At the LDA+SOC level, zirconium replacing calcium (Zr_Ca) in CaLaAl2Si2 [P-3m1] (1 in 4) shows an energy of substitution of -0.1 eV.

According to optB86b-vdW, Pd substituting for Al in WAlO4 [C2/m] (1 in 8) (remark: doubtful: it includes the strain energy of another functional's geometry) has an energy of substitution of 7.3 eV.

According to MACE-MPA-0 (machine-learned potential), gold replacing platinum (Au_Pt) (next to 5 Pt, 8 Sc and 1 Zn) in Sc5Pt4Zn [P4/mmm] (1 in 16) has an energy of substitution of 0.9 eV.

At the r²SCAN level, P substituting for C in Sc4C2SSe [P-6m2] (1 in 8) shows an energy of substitution of -1.2 eV.

At the r2SCAN+rVV10 level, Au substituting for Hf in HfSe3 [P21/m] (1 in 8) shows an energy of substitution of 6.0 eV.

According to BLYP, tungsten replacing molybdenum (W_Mo) in A15 Mo3Pt [Pm-3n] (1 in 24) (remark: doubtful: it includes the strain energy of another functional's geometry) has an energy of substitution of 0.1 eV.

At the vdW-DF2 level, silver replacing zinc (Ag_Zn) in SrZn2P2 [I4/mmm] (1 in 10) shows an energy of substitution of 0.8 eV.

At the HSE level, barium replacing rubidium (Ba_Rb) in CsRbAuP [P21/m] (1 in 8) (remark: doubtful) shows an energy of substitution of 0.1 eV.

According to GGA-PBEsol, chlorine replacing nitrogen (Cl_N) (site 4 of 4) in Ti5Ta3N4 [P4mm] (1 in 16) has an energy of substitution of 4.5 eV.

According to GGA-PBEsol, Lu substituting for Ti in cubic SrTiO3 [Pm-3m] (1 in 8) has an energy of substitution of 2.9 eV.

According to r2SCAN+D3(BJ), Se substituting for As in FrRb2Ag3As2 [R-3m] (1 in 8) (remark: doubtful) has an energy of substitution of -0.2 eV.

According to PET-OMAD-S (machine-learned potential), antimony replacing lead (Sb_Pb) (site 4 of 5) in Pb5SnSSe5 [P1] (1 in 15) has an energy of substitution of 0.9 eV.

At the AM05 level, Ag substituting for Pd (12-fold site) in YPd5Al [P4/mmm] (1 in 20) (remark: doubtful: it includes the strain energy of another functional's geometry) shows an energy of substitution of 0.4 eV.

According to GGA-PBEsol, zirconium replacing vanadium (Zr_V) in Cr3Si-type V3Ni (1 in 24) has an energy of substitution of 0.7 eV.

According to GGA-PBEsol, bromine replacing sulfur (Br_S) in NiRh2S4 [I41/amd] (1 in 16) has an energy of substitution of 0.6 eV.

At the r2SCAN+SOC level, titanium replacing tantalum (Ti_Ta) in TaFeSi [Pnma] (1 in 8) (remark: doubtful: it includes the strain energy of another functional's geometry) shows an energy of substitution of -0.3 eV.

According to HSE, scandium replacing niobium (Sc_Nb) in C15 NbCr2 [Fd-3m] (1 in 8) has an energy of substitution of 0.1 eV.

At the mBEEF level, platinum replacing nickel (Pt_Ni) in TiCoNiCu [F-43m] (1 in 8) (remark: doubtful: it includes the strain energy of another functional's geometry) shows an energy of substitution of -0.9 eV.

According to r²SCAN, sodium replacing strontium (Na_Sr) in SrAl4O7 [C2/c] (1 in 4) has an energy of substitution of 5.4 eV.

At the GGA-PBEsol level, Na substituting for In in wurtzite InN [P63mc] (1 in 24) shows an energy of substitution of 3.4 eV.

According to PET-OMat-S (machine-learned potential), chlorine replacing sulfur (Cl_S) (site 3 of 4) in Pt4S4Se3Te [Pm] (1 in 8) (remark: doubtful: it includes the strain energy of another functional's geometry) has an energy of substitution of 0.1 eV.

At the LDA level, hafnium replacing vanadium (Hf_V) in VZn7 [Fm-3m] (1 in 4) (remark: doubtful: it includes the strain energy of another functional's geometry) shows an energy of substitution of 0.0 eV.

At the GGA-PBEsol level, zirconium replacing hafnium (Zr_Hf) in HfTiSi2O8 [Pm] (1 in 4) (remark: doubtful) shows an energy of substitution of 0.3 eV.

According to LDA, boron replacing germanium (B_Ge) in spinel Ni2GeO4 (1 in 4) (remark: doubtful: it includes the strain energy of another functional's geometry) has an energy of substitution of -0.4 eV.